Calculated properties

## SnTiO3 in P21/m, (010) surface, 3.7 Å film
r2SCAN+rVV10 results
electron affinity: 3.2 eV

## MnY2AsO8 in I-4m2, no. 119
GGA-PBEsol results
lowest optical phonon at the zone centre (negative if imaginary): 81.31 cm⁻¹

## NbNiPt in Pmmn
GGA-PBEsol results
volume: 14 Å³ per atom

## ordered Hf0.8Ti0.2C, thin (100)-oriented layer, ≈7-Å-thick layer, film plane {310} in the underlying cubic frame, outermost C exchanged for B
HSEsol+SOC results
work function: 4.0 eV

## bcc V, (111) surface plane, 7.7-Å-thick slab
GGA-PBEsol results
surface energy: 3.0 J/m²
experimental value: V (bcc, Im-3m): mean surface energy 2.5 J/m²

## Ti2AlKO6 in C2/c, no. 15
GGA-PBEsol results
transverse speed of sound in a polycrystal: 3.224 km/s
elastic Debye temperature: 438.5 K

## SrSnF6 in Fm-3m, (001) surface, 13.1 Å film
r2SCAN+D3(BJ) results
calculated smallest direct gap: 6.148 eV

## B2 CoZr in Pm-3m, no. 221, (110) surface plane, 6.7-Å-thick slab
r²SCAN results
remark: not the ground state
work function: 3.9 eV

## PbAgSeF in P4/nmm, no. 129, (100) surface plane, 8.2-Å-thick slab
HSE06 results
electron affinity: 3.0 eV

## Sr2Pt4Ga3As in C222, Ni substituting for Pt (site 1 of 3), 1 in 12
SOGGA results
remark: doubtful: the cells may differ in a second way, such as a distortion that only some of them made, so their differences needn't come from the stated change
density of states within about 0.4 eV of the Fermi level: 0.447 states/eV per atom

## ZnHg5Te6 in P3m1, no. 156, indium incorporated on the mercury sublattice (site 3 of 5), 1 in every 15 substituted
HSE06 results
remark: doubtful: it includes the strain energy of another functional's geometry
substitution energy: 0.1 eV

## GaAgMgCa in F-43m, no. 216, gold incorporated on the silver sublattice, 1 in every 8 substituted
LDA results
remark: doubtful: it includes the strain energy of another functional's geometry
substitution energy: -0.8 eV

## 2H β-GaSe, platinum incorporated on the gallium sublattice, 1 in every 16 substituted
rVV10 results
remark: doubtful
substitution energy: 1.7 eV

## antiperovskite AlSm3C
r²SCAN results
density of states within about 0.4 eV of the Fermi level: 1.966 states/eV per atom
spin polarisation near the Fermi level: 50.64 %
largest spin moment on one atom: 5.311 μB

## Li2SiO3 in Cmc21, no. 36, (110) surface plane, 14.0-Å-thick slab
WC results
remark: doubtful: it includes the strain energy of another functional's geometry
surface energy: 1.0 J/m²

## La5IrGa2 in Pbam
GGA-PBEsol results
lowest optical phonon at the zone centre (negative if imaginary): 28.55 cm⁻¹

## CoCu6Al in Pmmm
PBEsol+DMFT results
largest lasting moment of a d shell in the paramagnet: 0.955 μB
largest instantaneous moment of a d shell: 1.598 μB

## Ac2MgO4 in I4/mmm, no. 139, phosphorus incorporated on the oxygen sublattice (next to 2 Mg), 1 in every 20 substituted
AM05 results
calculated gap between filled and empty levels: 0.498 eV

## Rb3NaMo2O8 in P-3m1, Ta substituting for Mo, 1 in 6
rVV10 results
remark: doubtful: it includes the strain energy of another functional's geometry
substitution energy: 0.8 eV

## ZnCo2Sc in Cmcm, no. 63
MACE-MPA-0 (machine-learned potential) results
bulk modulus: 127 GPa

## NiAs-type MgTe in P63/mmc, Se substituting for Mg, 1 in 24
GGA-PBEsol results
lattice constant a: 4.173 Å
lattice constant c: 6.854 Å
mean distance from the doped site to its 6 nearest neighbours: 2.999 Å
change in volume per atom: 0.830 %

## SnCd7S2Se6 in Cm, no. 8, neutral cadmium-site vacancy (site 6 of 7), 32-atom host supercell, chemical potentials taken from the elemental phases
PET-OMat-S (machine-learned potential) results
defect formation energy: 1.2 eV

## K2IrCl2Br4 in C2/m, (001) surface, 5.8 Å film
r²SCAN results
mean distance to the nearest neighbour: 2.596 Å
distance between the film's outermost nuclei: 2.930 Å
shortest distance between two atoms: 2.320 Å

## Fe4TaSc in F-43m, no. 216, hafnium incorporated on the tantalum sublattice, 1 in every 4 substituted
AM05 results
density of states within about 0.4 eV of the Fermi level: 0.871 states/eV per atom
spin polarisation near the Fermi level: -4.22 %
largest spin moment on one atom: 1.877 μB